{"formula": "bare monoclinic ZrO2(-111)", "case": "surface Zr atom (bonded to 6 O, and to F of the adsorbate; 1.1 Å below the adsorbate-free surface's top heavy atom) beside intact adsorbed CHF3, coverage 0.75 per nm²", "xc": "HSE06 ΔSCF on r2SCAN+rVV10 geometries", "remark": "its lab check passed, but had no case like this; less sure for a transition metal in a compound", "core-level Zr 3d5/2 binding-energy shift (relative to the substrate's own line) [eV]": 0.23}